First-principles data

## BeTe in F-43m, carriers: electrons
PBEsol, with HSE06's band energies results
μn from full matrix elements, maximum over axes: 390 cm² V⁻¹ s⁻¹
electron mobility weighted by the density-of-states effective mass to the power 3/2: 390 cm² V⁻¹ s⁻¹
momentum relaxation time τm of electrons: 83 fs
absolute value of the Seebeck coefficient S at n = 10¹⁸ cm⁻³ (n-type, same model): 430 μV/K
acoustic phonon contribution to electron resistivity (to the nearest 5%): 35 %
n-type density-of-states effective mass from HSE06 bands: 0.99 m0